Computed values

RbY2InSe4 [R-3m] by DFT (r2SCAN) => electronic dielectric permittivity ε_el (r2SCAN meta-GGA) 6.34